At the PET-OMat-S (machine-learned potential) level, the neutral Al vacancy (V$_\text{Al}$) (next to 2 Ag, 4 Al, 1 Co and 3 Ru) in Ru$_{3}$CoAgAl$_{5}$ (Cm) (30-atom host supercell, chemical potentials taken from the elemental phases) shows an E$_{f}$ of 1.82 eV. At the HSE06+D3 level, a two-dimensional crystal of MgSnSi$_{2}$O$_{6}$ (R3) (2 ML) (remark: doubtful) shows an electron affinity of 0.71 eV. At the PBEsol level, a chrome carbide(0001) slab (R$\bar{3}$c) (thickness t = 4.5 Å) shows an average nearest-neighbour interatomic distance of 1.864 Å, a film thickness (nucleus to nucleus) of 4.101 Å and a separation of the closest pair of atoms of 1.853 Å. According to HSE06, In$_{2}$AlNP$_{2}$ (Imm2) has a formation energy from the elements of -0.28 eV per atom. At the r2SCAN+SOC level, BaMg$_{2}$PtSi (I4mm) shows an average DOS within approximately ±0.4 eV of the Fermi level of 0.391 states/eV per atom. According to r2SCAN, a (110) film of PdNi4 (about 8 Å thick ({210} on the underlying cubic axes), with Fe for the outermost Ni) has an average DOS within approximately ±0.2 eV of the Fermi level of 0.793 states/eV per atom, a spin polarisation near the Fermi level of -62.29 % and a maximum site-projected spin moment of 3.359 μB. According to r2SCAN-L, LaZr2Ir2 (I4/mmm) has an average DOS within approximately ±0.4 eV of the Fermi level of 0.780 states/eV per atom. According to PBEsol, a neutral Si-on-Cu antisite in ErCuSi (P63/mmc) (24-atom cell) has an average DOS within approximately ±0.4 eV of the Fermi level of 1.689 states/eV per atom, a spin polarisation near the Fermi level of -76.28 % and a maximum site-projected spin moment of 2.598 μB. According to r2SCAN, the (110) surface of FeCoPt4Ni4 (P4mm) (7.5 Å film) has a work function of 5.08 eV. According to HSE06, tantalum pentoxide (Cmmm) has a theoretical width of the largest electronic gap close to E$_{F}$ of 3.653 eV and a theoretical gap between the highest occupied and lowest unoccupied levels of 3.653 eV. In experiments on Ta2O5 (phase not stated), the band gap is 3.9 eV. According to PBEsol, a Li atom occupying a Na lattice site (Li$_\text{Na}$) in NaGeP (R3m) (site fraction 1/16) has a theoretical width of the largest electronic gap close to E$_{F}$ of 0.580 eV and a theoretical gap between the highest occupied and lowest unoccupied levels of 0.580 eV. At the r2SCAN+D3(BJ) level, a two-dimensional crystal of cadmium chloride (R$\bar{3}$m) (2 ML) shows an ionisation energy of 8.35 eV.